{"compound": "MgCd3Te4", "space_group": "P-43m", "system": "Cd 3d5/2 level", "method": "HSE06", "binding energy relative to the valence band maximum [eV]": 402.04}
{"compound": "CaRe3(OH)3S4·3H2O", "space_group": "P-3", "method": "r2SCAN+rVV10", "phonon free energy Fph(50 K) [meV per atom]": 155, "phonon free energy Fph(100 K) [meV per atom]": 154, "phonon free energy Fph(200 K) [meV per atom]": 146, "phonon free energy Fph(298 K) [meV per atom]": 132, "phonon free energy Fph(600 K) [meV per atom]": 61, "phonon free energy Fph(1000 K) [meV per atom]": -80}